Calculated properties

YSc4N5 (C2/m, monoclinic), (100)-oriented surface, 18.6 Å thin film by PET-OMat-S+D3(BJ) (machine-learned potential) -> E_surf 3.33 J m-2
CuGaAl (F-43m, cubic), (110)-oriented surface, 6.1 Å thin film by PBEsol (remark: doubtful) -> density of states N(E) averaged over approximately EF ± 0.2 eV 0.387 states/eV per atom
cubic Na3SbSe4 (I-43m, cubic) by PBE -> G_VRH 4.71 GPa, aggregate Young's modulus Y (VRH) 13.05 GPa, elastic constant C11 30.52 GPa, elastic constant C12 13.05 GPa, highest zone-center phonon frequency of the computed cell 240.4 1/cm, Hill-averaged Poisson ratio 0.385
Zn5S2Se2Te (Imm2), (100) surface, 4.0 Å film by HSE03 -> theoretical band gap 2.61 eV